Calculated properties

With r²SCAN, we obtain for brownmillerite-type Sr<sub>2</sub>In<sub>2</sub>O<sub>5</sub> (-0.5% uniaxial strain along [010]) a strain energy of 0.186 meV/atom and a σ (uniaxial, tension positive) of -0.634 GPa. Calculations on MgGa<sub>2</sub>SnN<sub>4</sub> (space group #25) (-2.4% uniaxial strain along [010]) with GGA-PBEsol yield a strain energy of 4.889 meV/atom and a σ (uniaxial, tension positive) of -5.155 GPa. Calculations on TiVGe (space group #139) (+4.5% shear strain between [100] and [001]) with MACE-MPA-0 (machine-learned potential) yield a strain energy of 7.292 meV/atom and a τ of 3.340 GPa. With SevenNet-l3i5 (machine-learned potential), we obtain for ZrTi<sub>7</sub>Au<sub>2</sub>Ag<sub>2</sub> (space group #107) (+2.25% biaxial strain in the (001) plane) a strain energy of 2.062 meV/atom and an average in-plane stress (σ<sub>xx</sub> + σ<sub>yy</sub>)/2 (tensile > 0) of 0.750 GPa. Calculations on Sr<sub>2</sub>Rh<sub>2</sub>GeSi (space group #99) (-3% biaxial strain in the (001) plane, other dimensions held) with PET-OMat-S (machine-learned potential) yield a strain energy of 22.15 meV/atom and an average in-plane stress (σ<sub>xx</sub> + σ<sub>yy</sub>)/2 (tensile > 0) of -4.952 GPa. Calculations on ZrHfSe<sub>2</sub>Te<sub>2</sub> (space group #10) (+3% uniaxial strain along [100], other dimensions held) with rVV10 yield a strain energy of 2.893 meV/atom and a σ (uniaxial, tension positive) of 0.991 GPa. Calculations on MgIn<sub>2</sub>HfO<sub>6</sub> (space group #148) (-1.5% uniaxial strain along [1-100], other dimensions held) with GGA-PBEsol yield a strain energy of 2.573 meV/atom and a σ (uniaxial, tension positive) of -4.066 GPa. Calculations on TiMoCo3Pt3 (space group P-4m2) (-1.5% biaxial strain in the (001) plane) with EAM (force field) yield a strain energy of 3.341 meV/atom and an average in-plane stress (σ<sub>xx</sub> + σ<sub>yy</sub>)/2 (tensile > 0) of -2.644 GPa. With BEEF-vdW, we obtain for Hf<sub>2</sub>Zr<sub>2</sub>Se<sub>7</sub>Te (space group #6) (-1.5% uniaxial strain along [100]) a strain energy of 1.827 meV/atom and a σ (uniaxial, tension positive) of -1.338 GPa. With GGA-PBEsol, we obtain for ordered InAs<sub>0.875</sub>Sb<sub>0.125</sub> (space group #115) (+3.6% biaxial strain in the (001) plane) (remark: doubtful) a strain energy of 14.39 meV/atom. With MACE-MPA-0 (machine-learned potential), we obtain for In2CS (space group I-42d) (+1.5% uniaxial strain along [110]) a strain energy of 0.946 meV/atom and a σ (uniaxial, tension positive) of 0.953 GPa. Calculations on Rh8Au (space group I4/mmm) (-3% biaxial strain in the (001) plane, other dimensions held) with r²SCAN (remark: doubtful) yield a strain energy of 52.27 meV/atom.